Calculated properties

## Sn₄Ga₂In₅ (space group C2/m)
r2SCAN meta-GGA results
electron occupation of the 5s subshell per indium atom: 1.3
band center ε_5s − EF of occupied In states: -4.74 eV
electron occupation of the 5p subshell per indium atom: 1.7
band center ε_5p − EF of occupied In states: -3.56 eV
electron occupation of the 4s subshell per gallium atom: 1.3
band center ε_4s − EF of occupied Ga states: -5.52 eV

## HgCsAsS₃ (space group P2₁/c)
r²SCAN+rVV10 results
electron occupation of the 5p subshell per cesium atom: 6.0
occupied Cs 5p band center relative to the valence band maximum: -7.64 eV
electron occupation of the 5d subshell per mercury atom: 9.9
occupied Hg 5d band center relative to the valence band maximum: -6.17 eV
electron occupation of the 4s subshell per arsenic atom: 1.7
occupied As 4s band center relative to the valence band maximum: -10.33 eV

## Pt12Ga3Sb (space group P4/mmm)
r2SCAN meta-GGA results
electron occupation of the 5d subshell per platinum atom: 9.0
band center ε_5d − EF of occupied Pt states: -3.51 eV
electron occupation of the 4s subshell per gallium atom: 1.3
band center ε_4s − EF of occupied Ga states: -6.87 eV
electron occupation of the 4p subshell per gallium atom: 2.1
band center ε_4p − EF of occupied Ga states: -5.05 eV

## In₄Ni₂Tm₅ (space group Pbam)
r2SCAN meta-GGA results
electron occupation of the 5d subshell per thulium atom: 2.2
band center ε_5d − EF of occupied Tm states: -2.20 eV
electron occupation of the 3d subshell per nickel atom: 8.9
band center ε_3d − EF of occupied Ni states: -2.00 eV
electron occupation of the 5s subshell per indium atom: 1.1
band center ε_5s − EF of occupied In states: -6.01 eV

## Sc4RuBi (space group C2/c)
r2SCAN meta-GGA results
electron occupation of the 3d subshell per scandium atom: 1.8
band center ε_3d − EF of occupied Sc states: -1.63 eV
electron occupation of the 4d subshell per ruthenium atom: 7.5
band center ε_4d − EF of occupied Ru states: -2.53 eV
electron occupation of the 6s subshell per bismuth atom: 1.7
band center ε_6s − EF of occupied Bi states: -11.49 eV

## Y8CoAl3 (space group P63mc)
r2SCAN meta-GGA results
electron occupation of the 4d subshell per yttrium atom: 2.1
occupied Y 4d band center relative to the valence band maximum: -1.39 eV
electron occupation of the 3d subshell per cobalt atom: 7.8
occupied Co 3d band center relative to the valence band maximum: -1.69 eV
electron occupation of the 3p subshell per aluminum atom: 2.5
occupied Al 3p band center relative to the valence band maximum: -1.59 eV

## SnCr₄CuSe₈ (space group F-43m)
r2SCAN meta-GGA results
electron occupation of the 5p subshell per tin atom: 1.9
electron occupation of the 4p subshell per selenium atom: 4.6
band center ε_4p − EF of occupied Se states: -3.79 eV

## Sn₅Ni₅NbTi₄ (space group R3m)
r2SCAN meta-GGA results
electron occupation of the 3d subshell per titanium atom: 2.9
band center ε_3d − EF of occupied Ti states: -2.34 eV
electron occupation of the 4d subshell per niobium atom: 4.3
band center ε_4d − EF of occupied Nb states: -3.07 eV
electron occupation of the 3d subshell per nickel atom: 8.8
band center ε_3d − EF of occupied Ni states: -3.00 eV

## IrSrSb₂ (space group Cmcm)
r²SCAN+rVV10 results
electron occupation of the 5d subshell per iridium atom: 8.3
band center ε_5d − EF of occupied Ir states: -3.01 eV
electron occupation of the 5s subshell per antimony atom: 1.7
band center ε_5s − EF of occupied Sb states: -9.99 eV
electron occupation of the 5p subshell per antimony atom: 3.7
band center ε_5p − EF of occupied Sb states: -3.59 eV

## C₁₂H₁₂FN₅O₃ (space group P-1)
r²SCAN+rVV10 results
electron occupation of the 2p subshell per nitrogen atom: 3.7
occupied N 2p band center relative to the valence band maximum: -4.98 eV
electron occupation of the 2p subshell per fluorine atom: 5.3
occupied F 2p band center relative to the valence band maximum: -5.82 eV

## Ba₄Sb₂SiSe₁₁ (space group Cmc2₁)
r²SCAN+rVV10 results
electron occupation of the 5p subshell per barium atom: 6.0
occupied Ba 5p band center relative to the valence band maximum: -12.95 eV
electron occupation of the 5s subshell per antimony atom: 1.8
occupied Sb 5s band center relative to the valence band maximum: -8.62 eV
electron occupation of the 5p subshell per antimony atom: 2.6
electron occupation of the 3p subshell per silicon atom: 2.4

## Ti₆Rb₂O₁₃ (space group C2/m)
r2SCAN meta-GGA results
electron occupation of the 4p subshell per rubidium atom: 6.0
occupied Rb 4p band center relative to the valence band maximum: -8.35 eV
electron occupation of the 3d subshell per titanium atom: 2.0
occupied Ti 3d band center relative to the valence band maximum: -2.96 eV
electron occupation of the 2p subshell per oxygen atom: 4.9
occupied O 2p band center relative to the valence band maximum: -2.16 eV